We ran LDA on a Janus WSSe homobilayer with atomic sequence Se-W-S-S-W-Se and stacking sequence AbA BcB from bottom to top (sites lettered from the bottom, anions in capitals) (remark: not checked against measurements) and found that its interlayer separation measured between the facing planes of atoms is 2.890 angstrom, its potential step ΔV (upper minus lower vacuum) is -95.7 mV, its wavenumber of the rigid-layer shear mode is 18.5 cm⁻¹, its interlayer breathing mode frequency in the rigid-layer approximation is 28.4 cm⁻¹, its energy difference between the two topmost valence bands at K is 103 meV and its V_top − V_bottom (mean electrostatic potential at each layer's atoms) is -94.2 mV.